First-principles data

DFT-LDA predicts that Sc$_6$CuP$_2$ [P-62m] has a density of states within about 0.2 eV of the Fermi level of 1.394 states/eV per atom and a largest spin moment on one atom of 0.000 μB. r²SCAN predicts that ordered Mg$_{0.4}$Zn$_{0.6}$Se [I4/mmm] has a density of states within about 0.2 eV of the Fermi level of 0.137 states/eV per atom.